Q: What does HSE06 hybrid DFT give for terbium oxytelluride [I4/mmm]?
A: The undoped carriers of each sign (900 K) is 5.4e+15 per cm³.

Q: What does r2SCAN meta-GGA give for EuBi₂O₄Br [P4/mmm] (at 600 K)?
A: The median free path (heat carriers) is 15 nm, the median speed (heat carriers) is 2.1 km/s and the median lifetime (heat carriers) is 6.9 ps.